Computed values

ordered Sr0.5Ca0.5Br0.5Cl1.5 in R3m was studied in MACE-MPA-0 (machine-learned potential) (remark: doubtful: the cell and its end members may not have kept one structure), where its formation energy referenced to the R-3m phases of SrCaCl4 and SrCaBr4 equals 9.279 meV/atom.